Calculated properties

compound	space group	system	theory	result
LiTlSb2	P4/mmm	-	r²SCAN, from the optical spectrum	plasma energy of the free electrons 7.14 eV
Tb2Pd2In	P4/mbm	-	DFT-r2SCAN	volume 22.0 Å³ per atom
La2AlSi	Amm2	-	DFT-PBEsol	density 5.25 g/cm³; states at Fermi level 1.03 per eV per atom
Pt3V2S8	Pbam	-	DFT-r2SCAN	net magnetic moment 0.00 μB per atom
Na2SnI4	P-1	gap: HSE06, wavelength: 589, thickness: 500	an independent-particle absorption spectrum (r²SCAN, shifted to HSE06's gap)	calculated height of the onset of absorption above the band gap 0.03 eV; refractive index at 589 nm 2.45; birefringence at 589 nm 0.506
CsIrF6	R-3	-	DFT-r2SCAN	density 5.15 g/cm³; energy above competing phases -71 meV/atom; cohesive energy 3.80 eV/atom
CsMn2P2	I4/mmm	-	DFT-r2SCAN	spin polarisation of the current 0.0 %; lowest plasma frequency of any direction 0.58 eV; highest plasma frequency of any direction 1.95 eV; resistivity times mean free path 36.9 10⁻¹⁶ Ω m²; resistivity times mean free path, along the best axis 26.1 10⁻¹⁶ Ω m²; resistivity times mean free path, along the worst axis 220.0 10⁻¹⁶ Ω m²
BiSbSe2S	R3m	-	r²SCAN+rVV10	formation energy -0.36 eV per atom
Cu3Te2	P4mm	-	r²SCAN+rVV10	net magnetic moment 0.00 μB per atom
Ba2NiSi	Pmmn	-	DFT-r2SCAN	root-mean-square Fermi velocity 3.49 10⁵ m/s
RbAg7S4	P4/n	-	DFT-HSE06	calculated least direct gap 1.23 eV
monoclinic GaAlO3	-	-	r²SCAN with independent particles and HSE06's gap	Abbe number 58.1
1T-TiS2	P-3m1	-	optB86b-vdW	net magnetic moment 0.00 μB per atom
Li2NiN	P6/mmm	-	DFT-PBEsol	lowest optical vibration at Γ -209 cm⁻¹; highest vibration at Γ, without the longitudinal shift 984 cm⁻¹
Cs2ZnBrF3	P4mm	-	DFT-HSE06	calculated band gap 3.95 eV
Cd2P2Se6	R-3	-	r²SCAN+D4	net magnetic moment 0.00 μB per atom
SrSnGeSe3S	Cc	-	r²SCAN+rVV10	density 4.87 g/cm³; energy above competing phases 4 meV/atom; cohesive energy 3.95 eV/atom
Ti4GaN2H	P3m1	-	DFT-PBEsol	density 5.51 g/cm³; states at Fermi level 0.41 per eV per atom
KNa4Au	P4/mmm	-	DFT-r2SCAN	volume 34.5 Å³ per atom
La2O2Se	I4/mmm	-	DFT-r2SCAN	calculated band gap 2.95 eV
SbCl3	Pnma	-	r²SCAN+D3, averaged at 300 K	mean hole mass 2.494 mₑ
BI3	P63/mmc	-	r²SCAN+D4	holes' least distance to the next band, among the states near their edge 0.58 eV; hole mass in the lightest direction 0.87 mₑ; hole mass in the heaviest direction 4.06 mₑ; holes' distance to the next band at their edge 0.71 eV; limited density-of-states mass of the electrons 2.62 mₑ
GdFe2H6	Fm-3m	element: H	PET-OMat, harmonic, on a structure that the potential relaxed and DFT didn't	lowest optical phonon at Γ (negative if imaginary) by a learned potential 162 cm⁻¹; highest phonon at Γ without the LO shift by a learned potential 1579 cm⁻¹; lowest phonon among the waves that double the cell (negative if imaginary) by a learned potential 80 cm⁻¹; most imaginary phonon (negative, or 0 if there is none) by a learned potential 0 cm⁻¹; top of the phonon spectrum by a learned potential 1583 cm⁻¹; mean phonon frequency by a learned potential 644 cm⁻¹
SrHgGeSe4	Ama2	-	r²SCAN+rVV10	hole mass in the heaviest direction 2.36 mₑ; holes' distance to the next band at their edge 0.25 eV; electrons' least distance to the next band, among the states near their edge 0.76 eV; holes' least distance to the next band, among the states near their edge 0.11 eV; greatest mass of either carrier in any direction 2.36 mₑ
HfCrB4	Cmmm	-	time-dependent LDA	main peak of electron energy loss by TDDFT 23.8 eV
CsLa2CuTeSe3	Cmcm	element: Cu	PBEsol, harmonic	root-mean-square displacement of Cu along one axis at 298 K by PBEsol 0.134 Å
SrPb3GeSe5	R3m	start: r²SCAN	G0W0@r²SCAN	least direct gap by G0W0 from r2SCAN 1.13 eV; excess of the least direct gap over the band gap by G0W0 from r2SCAN 0.00 eV
potarite (PdHg)	P4/mmm	-	linear response in r²SCAN	electron-phonon coupling λ in r2SCAN 0.16
LiSrN	Pnma	-	optB86b-vdW	volume 16.4 Å³ per atom
PtAu	R-3m	-	DFT-r2SCAN	volume 16.3 Å³ per atom
Pt3Ga	P4/mbm	-	anisotropic Eliashberg theory in r²SCAN	superconducting temperature by anisotropic Eliashberg theory in r2SCAN 0.1 K
CeCl2F6	C2	-	r²SCAN+rVV10	formation energy -2.36 eV per atom